Simulation summary

a free-standing (001) film of 2 cation layers cut from polar orthorhombic (Pca21) HfO2, polar axis c, 1×2 cell, with 1 × (O²⁻ added on the positive face and O²⁻ taken off on the negative face) per 52 Å² cell, faces named by its polarization as cut; one-shot HSE06 on r2SCAN+rVV10 orbitals and geometries (remark: not checked against measurements; the film left that phase as it relaxed, and what it became depends on the search; the k-mesh can miss a band edge); ionization energy at the positive polar face: 8.94 eV; ionisation energy at the polarisation's negative face: 8.94 eV; Eea (positively polarised face): 3.31 eV; P− surface electron affinity: 3.31 eV; calculated electronic band gap (counting any surface states): 5.63 eV
free-standing α-Al2O3 in the corundum structure (R-3c, (0001) slab, thickness = 8 cation layers), Miller indices referred to a 4.8 × 4.8 × 13.0 Å cell, clean surface; r2SCAN+rVV10 (remark: not checked against measurements; the k-mesh can miss a band edge); energy from the valence band maximum to the vacuum level (average of both surfaces): 6.66 eV; E_vac − E_CBM averaged over both faces: 1.24 eV; calculated electronic band gap (counting any surface states): 5.42 eV
a free-standing (011) film of 8 cation layers cut from monoclinic (P21/c) ZrO2, with 5 H2O taken up on each face per 38 Å² cell; r2SCAN+rVV10 (remark: the same calculation in HSE06 missed its lab check; some molecules are loosely bound and turn easily; sensitive to the arrangement of H; the k-mesh can miss a band edge); ionization energy from the bulk VBM averaged over both surfaces: 5.86 eV
a free-standing (101) film of 8 cation layers cut from polar orthorhombic (Pca21) Hf0.5Zr0.5O2, polar axis c, Hf and Zr in alternate planes, with 1 × (F⁻ added on the positive face and H⁺ added on the negative face) per 37 Å² cell; HSE06 on r2SCAN+rVV10 geometries (remark: not checked against measurements; sensitive to the arrangement of H; the k-mesh can miss a band edge); ionization energy at the positive polar face: 7.62 eV; ionisation energy at the polarisation's negative face: 6.68 eV; Eea (positively polarised face): 2.33 eV; P− surface electron affinity: 1.38 eV; calculated electronic band gap (counting any surface states): 5.30 eV